Simulation summary

We ran DD-PBE0 on N occupying the oxygen site in underdense a-InGaZnO4 (ρ = 4.75 g cm⁻³) (oxygen site, original nearest neighbors: Ga 1.84 Å, In 2.04 Å, In 2.11 Å) (remark: a learned potential made the glass; not checked against measurements, and a related check on crystals missed; a single hole may be bound too weakly; one site in one model) and found that its effective correlation energy U is 1.02 eV.